Simulation summary

C15H21NO3 (space group #4) by HSE => computed band gap 4.24 eV